Crystal; Space group; Case; Functional; Magnetic moment [μB per atom]
Fe3Ir2Ni5; P3m1; -1.5% uniaxial strain along [0001]; DFT (r2SCAN); 1.27